transition state of the gas-phase protolysis NbH3Cp2 + CH3OH → NbH2(CH3O)Cp2 + H2, singlet-state reaction; ωB97X-D3(BJ); r(Nb–H) for the bond being broken: 2.17 Å; MBO(Nb–H) for the breaking bond: 0.37; r(H–O) for the bond being broken: 1.37 Å; MBO(H–O) for the breaking bond: 0.23; d(Nb–O) of the forming bond: 2.32 Å; MBO of the forming Nb–O bond: 0.46